DFT results

According to DFT (r2SCAN), a freestanding sheet of WSeTe in P6_3mc (thickness 1 layer) (remark: doubtful) has a VBM depth below vacuum of 4.7 eV.
At the DFT (LDA) level, the WZ indium arsenide(11-20) surface (slab thickness = 8.6 Å) shows a VBM depth below vacuum of 5.2 eV. Experiment gives InAs (F-43m) an ionisation energy of 5.3 eV (photoemission threshold).
At the HSE06@PBE level, the (110) surface of BN in F-43m (14.0 Å film) shows a VBM depth below vacuum of 7.6 eV.
At the hybrid DFT (HSE06) level, the SiGe(010) surface in Imm2 (slab thickness 19.4 Å, H-passivated) shows a VBM depth below vacuum of 4.7 eV.
According to HSE06@PBE, the (100) surface of CsCNS in Pnma (15.9 Å film) has a VBM depth below vacuum of 6.2 eV.
According to DFT (PBE), the Cu3AlIn2O6(010) surface in C2/m (slab thickness = 14.2 Å) has a VBM depth below vacuum of 4.1 eV.
According to DFT (PBE), the (010) surface of BaS2 in C2/c (7.2 Å film) has a VBM depth below vacuum of 3.6 eV.
According to DFT (PBE), the (010) surface of Ga2AlSbAs2 in Imm2 (8.3 Å film) has a VBM depth below vacuum of 4.7 eV.
At the DFT (PBEsol) level, a freestanding sheet of Tl2ClI in Amm2 (3 monolayers) (remark: doubtful) shows a VBM depth below vacuum of 4.8 eV.
According to DFT (PBEsol), the (11-20) surface of GeSi2C2Sn in P3m1 (7.0 Å film) has a VBM depth below vacuum of 4.4 eV.
At the DFT (PBEsol) level, a freestanding sheet of Sb2AsPO8 (remark: doubtful) shows a VBM depth below vacuum of 6.6 eV.
At the TPSS level, the (010) surface of LaYSc2O6 in Cm (6.9 Å film) shows a VBM depth below vacuum of 4.4 eV.
At the LAK level, the Al2AsSb(11-20) surface in R3m (slab thickness = 4.2 Å) shows a VBM depth below vacuum of 5.6 eV.
At the DFT (PBEsol) level, the (0001) surface of beta-Si3N4 in P63/m (7.3 Å film) shows a VBM depth below vacuum of 5.8 eV.
According to DFT (PBEsol), the tetragonal barium peroxide(001) surface in I4/mmm (slab thickness = 3.4 Å) has a VBM depth below vacuum of 4.2 eV.
At the WC level, the InBP2(11-20) surface in P3m1 (slab thickness = 3.7 Å) shows a VBM depth below vacuum of 5.3 eV.
At the r2SCAN+D3(BJ) level, a freestanding sheet of In2SeS in P6_3mc (thickness 1 layer) (remark: doubtful) shows a VBM depth below vacuum of 6.6 eV.
At the hybrid DFT (HSE06) level, a freestanding sheet of ZrTiPt2Se4Te4 (remark: doubtful) shows a VBM depth below vacuum of 5.2 eV.
According to DFT (PBEsol), the SnGeTe2(010) surface in Cm (slab thickness = 8.6 Å) has a VBM depth below vacuum of 4.5 eV.
At the DFT (LDA) level, a freestanding sheet of BiSbTe3 in R3m (2 monolayers) (remark: doubtful) shows a VBM depth below vacuum of 5.1 eV.
According to RPBE, the chalcopyrite beryllium silicon nitride(110) surface (slab thickness = 8.6 Å) has a VBM depth below vacuum of 6.1 eV.
At the PBE+D3(BJ) level, a sheet of Ga2TeSe in P-3m1 (1 layer) (remark: doubtful) shows a VBM depth below vacuum of 5.1 eV.
According to DFT (PBEsol), the GaAl4P5(100) surface in I-4 (slab thickness = 8.6 Å) has a VBM depth below vacuum of 5.6 eV.
At the DFT (PBE) level, the SrZn2AsSb(11-20) surface in P3m1 (slab thickness = 4.3 Å) shows a VBM depth below vacuum of 4.2 eV.
At the DFT (PBE) level, the CSi2(100) surface in Imm2 (slab thickness = 9.7 Å) shows a VBM depth below vacuum of 5.4 eV.
According to DFT (PBE), the ferroelectric lithium tantalate(11-20) surface in R3c (slab thickness = 5.1 Å) has a VBM depth below vacuum of 6.3 eV.
At the DFT (PBE) level, the orthorhombic zinc germanium nitride(100) surface in Pna2_1 (slab thickness = 13.8 Å) shows a VBM depth below vacuum of 5.4 eV.
At the WC level, the wurtzite indium antimonide(11-20) surface (slab thickness = 6.9 Å) shows a VBM depth below vacuum of 4.9 eV. In experiments on InSb (F-43m), the ionisation energy is 4.8 eV (photoemission threshold).
At the optB86b-vdW level, a freestanding sheet of InGaSe2 in P3m1 (thickness 1 layer) (remark: doubtful) shows a VBM depth below vacuum of 6.2 eV.
At the PW91 level, a neutral hafnium monovacancy (V_Hf) in a sheet of HfSSe (36-atom simulation cell) shows a VBM depth below vacuum of 6.3 eV.
According to DFT (PBEsol), the (110) surface of zinc-blende GaN in F-43m (20.7 Å film) has a VBM depth below vacuum of 5.8 eV. Measurements on GaN (P63mc) find an ionisation energy of 7.5 eV (p-type; sum of electron affinity and band gap).
According to DFT (PBE), the Zn4S3Se(010) surface in Cm (slab thickness = 5.9 Å) has a VBM depth below vacuum of 5.9 eV.